Task: estimate the r2SCAN+rVV10 result for RbAgO(110) on a SnO2(101) substrate.
Answer: work of separation 1.11 J/m², minimum interfacial distance 2.13 angstrom and interface dipole potential -4.32 eV

Task: estimate the r2SCAN+rVV10 result for P42/m La2Pd2O5(100) on R-3m Al4C3(0001).
Answer: work of separation 1.16 J/m², minimum interfacial distance 1.80 angstrom and interface dipole potential -0.589 eV

Q: What does r2SCAN+rVV10 give for Fm-3m Co2FeSi(100) on P-6m2 WC(10-10)?
A: The work of separation is 5.81 J/m², the minimum interfacial distance is 2.04 angstrom and the Φ(Co2FeSi) − Φ(WC) is -1.23 eV.

Q: What does r2SCAN+rVV10 give for Mg3Nb6O11(01-12) on a cubic CdS(110) substrate?
A: The work of separation is 1.36 J/m², the minimum interfacial distance is 2.38 angstrom and the interface dipole potential is -1.12 eV.

Task: estimate the r2SCAN+rVV10 result for LaOS(110) on a SnO2(101) substrate.
Answer: work of separation 0.987 J/m², minimum interfacial distance 2.50 angstrom and interface dipole potential -2.03 eV

Q: What does r2SCAN+rVV10 give for Fm-3m Cu(100) on Fm-3m BaO(100) (remark: this method failed a lab check: work of separation)?
A: The work of separation is 0.821 J/m².

Task: estimate the r2SCAN+rVV10 result for Hf3AlN(021) on a NaBr(100) substrate (remark: this method failed a lab check: work of separation).
Answer: work of separation 0.508 J/m²

Q: What does r2SCAN+rVV10 give for CoSi2(111) on a Zr2Si(101) substrate?
A: The work of separation is 3.55 J/m², the minimum interfacial distance is 2.40 angstrom and the Φ(CoSi2) − Φ(Zr2Si) is 1.89 eV.

Task: estimate the r2SCAN+rVV10 result for P42/mnm MoO2(101) on C2/c Nb2O5(100) (remark: this method failed a lab check: work of separation).
Answer: work of separation 2.68 J/m²

Q: What does r2SCAN+rVV10 give for InI(010) on a hexagonal BN(0001) substrate, lattice match 2?
A: The work of separation is 0.288 J/m², the minimum interfacial distance is 3.38 angstrom and the interface dipole potential is 0.241 eV.

Q: What does r2SCAN+rVV10 give for TiNb3O6(11-20) on a trigonal La2O3(0001) substrate?
A: The work of separation is 1.23 J/m², the minimum interfacial distance is 1.81 angstrom and the interface dipole potential is 1.63 eV.

Q: What does r2SCAN+rVV10 give for P63/mmc ZrNi3(10-11) on Fm-3m Cu(100), fit 4?
A: The work of separation is 4.20 J/m², the minimum interfacial distance is 2.33 angstrom and the Φ(ZrNi3) − Φ(Cu) is 0.0631 eV.

Task: estimate the r2SCAN+rVV10 result for MgGeP2(110) on a LaAsTe(100) substrate.
Answer: work of separation 0.918 J/m², minimum interfacial distance 2.73 angstrom and interface dipole potential 2.13 eV

Task: estimate the r2SCAN+rVV10 result for NdSe(100) on a KN3(001) substrate (remark: this method failed a lab check: work of separation).
Answer: work of separation 0.611 J/m²

Task: estimate the r2SCAN+rVV10 result for CaNb2O6(100) on a MoSe2(0001) substrate.
Answer: work of separation 0.342 J/m², minimum interfacial distance 3.06 angstrom and interface dipole potential -0.907 eV

Q: What does r2SCAN+rVV10 give for Li(110) on a Hf2S(0001) substrate?
A: The work of separation is 2.74 J/m², the minimum interfacial distance is 2.26 angstrom and the Φ(Li) − Φ(Hf2S) is -2.65 eV.

Q: What does r2SCAN+rVV10 give for YB12(100) on a ZrSi(010) substrate?
A: The work of separation is 3.47 J/m², the minimum interfacial distance is 2.26 angstrom and the Φ(YB12) − Φ(ZrSi) is 0.634 eV.

Q: What does r2SCAN+rVV10 give for monoclinic Al2O3(100) on a BaO(100) substrate?
A: The work of separation is 0.941 J/m², the minimum interfacial distance is 1.86 angstrom and the interface dipole potential is 2.86 eV.

Q: What does r2SCAN+rVV10 give for Ag(111) on a Li3P(0001) substrate, lattice match 2 (remark: this method failed a lab check: work of separation)?
A: The work of separation is 0.833 J/m².

Task: estimate the r2SCAN+rVV10 result for CuAl2(110) on a Ti3AlC2(0001) substrate.
Answer: work of separation 3.60 J/m², minimum interfacial distance 2.63 angstrom and Φ(CuAl2) − Φ(Ti3AlC2) -0.377 eV

Q: What does r2SCAN+rVV10 give for LiI(100) on a SnO2(100) substrate, lattice match 3?
A: The work of separation is 0.501 J/m², the minimum interfacial distance is 1.86 angstrom and the interface dipole potential is -0.662 eV.

Task: estimate the r2SCAN+rVV10 result for SiGe(110) on a SiS2(010) substrate.
Answer: work of separation 0.0745 J/m², minimum interfacial distance 3.44 angstrom and interface dipole potential 0.510 eV

Task: estimate the r2SCAN+rVV10 result for double-layer Ta3SeI7.
Answer: work of separation 0.274 J/m², shear stiffness K_s 12.1 GPa/nm and interlayer gap d_gap (nucleus to nucleus) 3.16 angstrom

Task: estimate the r2SCAN+rVV10 result for In(001) on a PdTe(10-11) substrate, lattice match 4.
Answer: work of separation 1.57 J/m², minimum interfacial distance 2.64 angstrom and Φ(In) − Φ(PdTe) -0.866 eV